Within rev-vdW-DF2//r2SCAN+rVV10, the reaction Mo(cht)(CO)3 → Mo(cht)(CO)3* (between the inhibitors; Mo(cht)(CO)3 = tricarbonyl(cycloheptatriene)molybdenum) at a full inhibitor layer of bis(dimethylamino)dimethylsilane (bound by SiMe2(NMe2)2 → SiC4H12N* + C2H6N*; 1.3 per nm²) on clean W(110) (1.48 nm² supercell) (remark: not checked against measurements; the inhibitors move aside, over an unknown barrier; the top may be a constrained point on the way into the layer) is found to have a transition-state energy (relative to the separated reactants) of 1.42 eV and an activation barrier (from the adsorbed state) of 1.93 eV.
a Pca2_1 HfO$_{2}$ (001) slab in vacuum (8 cation layers) (polar c axis, bare surfaces, positive and negative faces defined by the polarization before relaxation) was studied in r2SCAN+rVV10 (remark: this method missed its lab check; the film left that phase as it relaxed, and what it became depends on the search), where its change from the bulk in the spacing between cation layers 7 and 8 (counted from the polarization's positive face) equals 4.5 %.
The band of the Si-N stretch of NH2 bonded to Si (mixed with the motion of the slab's own bonds; 7 modes per cell) on α-cristobalite SiO2(101) with 4.9 NH2 per nm² (1.6 nm² cell) was studied in rev-vdW-DF2 (remark: not checked against measurements; one of several forms of this termination), where its infrared intensity (per cell, field normal to the surface) equals 0.7 km/mol.
the TS of the oxidative addition RhCl(CO)(g) + NH$_{3}$(g) → RhH(NH$_{2}$)Cl(CO)(g) (singlet pathway) was studied in ωB97X-D3(BJ), where its magnitude of the imaginary frequency equals 973 cm-1 and its total Hirshfeld charge on the first reactant's atoms equals 0.05 e.
an O vacancy with added NH near the interface of amorphous Al2O3 on amorphous InGaZnO4 (2.4 Å into the amorphous InGaZnO4 from interface 1) was studied in HSE (remark: one site in one model; this method missed its lab check), where its transition level above valence band of amorphous InGaZnO4 (+2/0) equals 1.13 eV.
V on Ge's site in diamond-cubic Ge (Fd-3m) (charge -1, 2 unpaired electrons) was studied in GGA-PBEsol (remark: from a small supercell, whose images affect the defect strongly; the host's gap nearly or wholly closes in this functional), where its on-site force constant of V (in any direction) equals 11.6 eV/Å².
Within HSE, a boron atom occupying a tellurium lattice site (BTe) in rhombohedral Sb$_{2}$Te$_{3}$ (R-3m, #166) (6c Wyckoff site, 3 Sb neighbors at an average of 3.00 Å, chemical potentials referenced to the elemental phases (Δμ$_{i}$ = 0)) (remark: an unsure finite-size correction; not checked against measurements) is found to have a formation energy with Fermi level in mid gap of 2.96 eV, a most stable charge with Fermi level in mid gap of -2 e, a formation energy with Fermi level at valence band top (charge -1) of 3.18 eV, a formation energy with Fermi level at valence band top (charge -2) of 3.39 eV and a formation energy with Fermi level at valence band top (charge -3) of 3.71 eV.
the aqueous cleavage of the Si-O bond of SiF-O at a corner of the cage Si4O6, whose other corners bear H (a cluster model of SiO2) by water (associative route in pure H₂O, 3 explicit waters in addition to the reactants) was studied in LC-ωPBE-D3(BJ)/SMD//B3LYP-D4 (remark: this method missed its lab check), where its Gibbs energy of the reactant complex relative to the separated reactants (25 °C) equals 23.6 kJ/mol, its Gibbs energy of the first transition state relative to the separated reactants (Si-O forms, 25 °C) equals 32.1 kJ/mol, its Gibbs energy of the first intermediate relative to the separated reactants (adduct, 25 °C) equals 9.6 kJ/mol, its Gibbs energy of the second transition state relative to the separated reactants (H transfer, 25 °C) equals 19.3 kJ/mol, its Gibbs energy of the second intermediate relative to the separated reactants (adduct, 25 °C) equals 18.9 kJ/mol and its Gibbs energy of the product complex relative to the separated reactants (25 °C) equals -66.0 kJ/mol.
An inhibitor layer of benzenethiol (bound by PhSH → C6H5* + S* + ½ H2) on clean Ru(0001) (1.57 nm² supercell) was studied in RPBE//r2SCAN+rVV10 (remark: r2SCAN+rVV10 missed its lab check on layers' densities and losses; the first product reacted further; this form may be reached only by further steps), where its reaction energy per added molecule (from 0 to 0.6 per nm²) equals -2.65 eV, its reaction energy per added molecule (from 0.6 to 1.3 per nm²) equals -2.14 eV, its reaction energy per added molecule (from 1.3 to 1.9 per nm²) equals -1.60 eV and its reaction energy per added molecule (from 1.9 to 2.5 per nm²) equals -0.76 eV.
Within rev-vdW-DF2, SiHMe3 adsorbed on bare Ti(0001) (coverage 0.84 per nm², intact) (remark: the same calculation in r2SCAN+rVV10 missed its lab check; the program warned about an electronic state; at best metastable, as a reacted form is lower in r2SCAN+rVV10) is found to have an adsorption energy (negative if bound) of -0.96 eV.
Within transition-state theory on ωB97M-V//PBE0-D3(BJ), the gas-phase reaction MoO2F2 + H2 → MoO2HF + HF (remark: not checked against measurements) is found to have a log10 of the rate per molecule in s⁻¹ under 100 Pa of the co-reactant (200 °C) of -13.6, a log10 of the rate per molecule in s⁻¹ under 100 Pa of the co-reactant (300 °C) of -10.6 and a log10 of the rate per molecule in s⁻¹ under 100 Pa of the co-reactant (400 °C) of -8.4.
the dissociation of Al(N(CH$_{3}$)$_{2}$)3Cl* into Al(N(CH$_{3}$)$_{2}$)2Cl* and N(CH$_{3}$)$_{2}$* on Al/Ir-terminated IrAl(110) was studied in RPBE//rev-vdW-DF2 (remark: this method puts whole depositions too far uphill), where its reaction energy (each species adsorbed separately) equals -0.84 eV.
brookite TiO2 with 3 Si for Ti in 8 formula units (one quasi-random cell, stress-free) was studied in HSE06 on r2SCAN+rVV10 geometries (remark: the same calculation in r2SCAN+rVV10 missed its lab check; these methods wrongly put other TiO2 phases below rutile; the brookite cell's phonons weren't tested), where its energy relative to the rutile phase equals 0.8 meV per formula unit.
dissociative electron ionisation of an isolated GeFBr$_{2}$ molecule into GeFBr⁺, atomic bromine and 2 outgoing electrons was studied in r2SCAN-D4//ωB97X-D3(BJ) (remark: not checked against measurements), where its thermochemical threshold energy at 0 K equals 11.81 eV.
wurtzite Al$_{0.75}$Sc$_{0.25}$N alloyed with Mg and Hf at 4.17% and 4.17% of the cation sites, respectively (no applied stress, one SQS realization with cell contents Al$_{32}$Sc$_{12}$Hf$_{2}$Mg$_{2}$N$_{48}$) was studied in DFT-LDA (remark: the same calculation in r2SCAN+rVV10 missed its lab check), where its optical permittivity perpendicular to c equals 5.30 and its optical permittivity along c equals 5.60.
A C atom (in C4H12NSi; bonded to 3 H and C; one of 2 alike) of the adsorbed product of the step Si-H* + SiH2(NEt2)2 → Si-SiH2(NEt2)* + HNEt2 on H-covered Si(100)-p(2×1) with all dimers doubly occupied (one H per dimer Si) (surface coverage 0.85 nm⁻²) was studied in r2SCAN+rVV10 (remark: the product may have lower forms), where its bond length C-H equals 1.09 Å, its bond length C-C equals 1.52 Å and its height above the adsorbate-free surface's top heavy atom equals 3.8 Å.